Simulation summary

α-cristobalite SiO2(101) with 4.9 single silanols per nm², band of the bend of OH bonded to Si (the higher in wavenumber of 2 such; one mode per cell) at the reacting site after the step O-HfBr3* + NH3 → O-HfBr2(NH2)* + HBr (earlier: HfBr4 binds at O-H and loses Br as HBr), 1.6 nm² cell
functional: DFT (PBEsol)
remark: such values missed their lab check in r2SCAN+rVV10; another conformer than in r2SCAN+rVV10; the product may have lower forms
harmonic wavenumber: 1184 cm-1

zinc-blende GaAs (F-43m), Pd on Ga's site, in its lowest form at each charge
functional: hybrid DFT (HSE06)
remark: the spin is unsure
lowest principal value of the elastic dipole (positive if it expands the crystal) (charge -1, Fermi level at the valence band top): -3.0 eV
middle principal value of the elastic dipole (positive if it expands the crystal) (charge -1, Fermi level at the valence band top): -2.1 eV
highest principal value of the elastic dipole (positive if it expands the crystal) (charge -1, Fermi level at the valence band top): 5.0 eV

diamond cubic Si (Fd-3m), Ge on Si's site next to S on Si's site, charge +1, spin 1/2, about C3v symmetry, nucleus: S with 3 Si at 2.34 Å, part of the defect, 2.87 Å from the atom with the most spin
functional: r²SCAN on HSE06 geometries
remark: the isotropic part lacks core polarization
isotropic ³³S hyperfine coupling a: 196 MHz
axial ³³S hyperfine coupling b (A∥ = a + 2b): 0.52 MHz

adsorbate-free (100) surface of Si0.5Ge0.5 with p(2×2)-ordered tilted dimers, F atom (in F3S; bonded to S; F-S 1.60 Å) of reacted SF6 (split into F3S (on Ge), F (on Ge) and 2 × F (on Si)), surface concentration Γ = 0.82 nm⁻²
functional: r²SCAN ΔSCF on r²SCAN+rVV10 geometries
remark: not checked against measurements; one random arrangement of the alloy; other products may be lower
initial-state part of the F 1s shift (relative to F bonded to S in gaseous SF6): -0.78 eV

ordered Hf0.5Zr0.5O2 (Pc, No. 7), C replacing O adjacent to Mg replacing Hf (C_{O}–Mg_{Hf}), polar orthorhombic phase, Hf and Zr in alternate (001) planes, charge +1, spin 1/2, on the O site with 2 Hf and 1 Zr at a mean 2.11 Å, about C1 symmetry, nucleus: O with 2 Zr at 2.10 to 2.30 Å and 2 Hf at 2.13 to 2.20 Å, 2.61 Å from the atom with the most spin
functional: DD-PBE0 on HSE06 geometries
remark: this charge is never the stable one
isotropic ¹⁷O hyperfine coupling a: -11.8 MHz
axial ¹⁷O hyperfine coupling b (A∥ = a + 2b): -3.50 MHz
quadrupole coupling eQVzz/h of ¹⁷O: -1.19 MHz
net spin on the atom (in its Voronoi cell): 0.026 electrons

heavily doped InGaZnO4 (R3m) in which 1.4×10²¹ manganese atoms per cm³ replace 11.1% of the indium atoms, Ga and Zn on separate crystal planes, periodically arranged neutral dopants, cell fixed to the undoped r2SCAN one, spin-orbit interaction omitted
functional: TASK on r²SCAN geometries
remark: not checked against measurements
mean energy of the minority-spin Mn d level in the conduction band (above the valence band edge): 4.99 eV
bottom of the minority-spin Mn d level in the conduction band (above the valence band edge): 4.38 eV
top of the minority-spin Mn d level in the conduction band (above the valence band edge): 6.05 eV
filling of the minority-spin Mn d level in the conduction band: 0.0 %
share on Mn of the minority-spin Mn d level in the conduction band: 73 %

uptake of one C6H9N3O2 molecule by [Zr(OH)4(H2O)2](aq) to produce [Zr(C6H8N3O2)(OH)3(H2O)](aq) with loss of 2 H2O, ligand, in any protonation state: L-histidinate
functional: PBE0-D3(BJ)/SMD//B3LYP-D4 with 12 explicit outer waters
remark: not checked against measurements, and ωB97M-V/SMD's mean absolute error on binding constants is 2.5 log units
log10 of the equilibrium constant at 25 °C: 3.2

substitutional indium on an tantalum site in a-Ta40W35Si25, site-averaged
functional: RPBE on r²SCAN geometries
remark: not checked against measurements; a learned potential made the glass; only 2 sites gave a value
substitution energy (against bulk In and bulk Ta): 2.00 eV

pristine (110) face of RuAl, ordered monolayer of the thiol C18H38S (R-SH → RS* + ½ H2, R = octadecyl), Γ = 5.32 molecules nm⁻², 2/cell
functional: optB88-vdW on rev-vdW-DF2 geometries
remark: not checked against measurements; r2SCAN+rVV10's magnetism here may be an artefact
reaction energy per molecule (from the uncoated surface and the gas, negative if favourable): -3.96 eV

COH on η2-CuAl(001), Al/Cu termination, axes chosen so that b < c < a
functional: rev-vdW-DF2
net Bader charge on the adsorbate: -1.78 e
work function change on adsorption (one adsorbate per 1.23 nm²): -0.11 eV
highest harmonic wavenumber of the adsorbate: 3556 cm-1

interstitial-type O defect near the boundary of non-crystalline ZrO2 on non-crystalline Al2O3, 1.2 Å into the amorphous Al2O3 from interface 2, bonded to 1 Al + 1 O + 1 Zr at charge 0, bonded to 2 Al + 1 Zr at charge -2, Fermi level at the VBM of amorphous ZrO2, against O2 molecules
functional: DFT (r2SCAN)
remark: one site in one model; not checked against measurements
formation energy (charge 0): 0.49 eV
formation energy (charge -1): 2.16 eV

H3PO4-induced Si–O bond scission in Si(CH3)(OH)2–OSiH3 (low-k OSG cluster model) in water, associative pathway, 2 additional explicit waters, etchant concentration 1 mol/L
functional: PBE0-D3(BJ)/SMD//B3LYP-D4
remark: this method missed its lab check
Gibbs energy of the reactant complex relative to the separated reactants (25 °C): 7.6 kJ/mol
Gibbs energy of the first transition state relative to the separated reactants (Si-O forms, 25 °C): 66.6 kJ/mol
Gibbs energy of the intermediate relative to the separated reactants (adduct, 25 °C): 58.1 kJ/mol
Gibbs energy of the second transition state relative to the separated reactants (Si-O breaks and 3 H transfers, 25 °C): 74.6 kJ/mol
Gibbs energy of the product complex relative to the separated reactants (25 °C): 13.5 kJ/mol

amorphous Ga-Zn mixed oxide with a molar Ga-to-Zn ratio of 1:2, Zn atom (bonded to 4 O; 3.26 Å from the defect) at an O vacancy (charge 0; the missing O was bonded to 4 Zn; nearest metals Zn at 1.7 Å, Zn at 1.8 Å, Zn at 2.0 Å, Zn at 3.1 Å and Zn at 3.3 Å)
functional: DFT (r2SCAN)
remark: not checked against measurements; a learned potential made the glass; with the core hole its sign may differ
initial-state Zn 1s binding-energy shift (relative to its element's mean in the defect-free film): -0.27 eV
initial-state Zn 1s binding-energy shift (relative to the same atom without the defect): 0.16 eV

thermal ALD of RhSi on Si-terminated MnP-type RhSi(011) (axes b < a < c) from Rh(Me-amd)(CO)2, then SiH2I2, doses: 10 Pa for 2 s then 100 Pa for 10 s, with 5 s purges, Me-amd: N,N'-dimethylacetamidinate
functional: a mean-field microkinetic model on RPBE//rev-vdW-DF2 (worse than guessing on published processes)
remark: this model missed its lab check; growth from the precursor alone may be false; the precursor already loosens a ligand as it lands; the model has no sink for the precursor's carbon, so any that stays limits growth; unlimited, CVD-like growth from an endless supply of gas, off the film's composition, with solid C favoured
net Si growth per cycle (200 °C): 0.0080 atoms/nm²

ZrAl3 (I4/mmm, No. 139), freestanding 1.27-nm-thick (110)-oriented thin film, D0₂₃ structure, symmetric 9-layer slab ending in Al layers on each face
functional: DFT (r2SCAN)
remark: this method missed its lab check on elements' work functions
work function: 4.14 eV

TaSi2 (P6222, No. 180), vacancy-mediated migration of Zr, substituting for Ta, as a complex with a vacant Ta site
functional: optB86b-vdW on r²SCAN geometries
remark: not checked against measurements
solute-vacancy binding energy (positive if they attract): 0.10 eV